compound  symmetry  method  ρ_calc [g/cm³]  energy relative to competing phases [meV atom⁻¹]  cohesive energy [eV/atom]
Ba3TiO4(O2)  I4/mcm  r²SCAN  5.48  57  5.65